Computed values

CdAg2SiSe2S2 (C2); HSE06 hybrid DFT; calculated least direct gap 1.86 eV
Ti3Y5N8 (R-3m), neutral N vacancy; r2SCAN meta-GGA; change of the net moment by a vacancy 0.00 μB